## cubic perovskite MgAgF3, in the NaMgF3 lattice
GGA-PBEsol results
G_Hill: 39.98 GPa
E_VRH: 104.6 GPa
C11: 163.5 GPa
C12: 54.45 GPa
C44: 32.42 GPa

## Co2Zn9Ca (space group P6/mmm, hexagonal)
PET-OMat-S (machine-learned potential) results
remark: doubtful: it relaxed to a cell whose proportions differ from the given one's by over 8%
G_Hill: 23.84 GPa
E_VRH: 62.07 GPa
C11: 128.2 GPa
C12: 61.18 GPa
C13: 50.91 GPa
C33: 39.44 GPa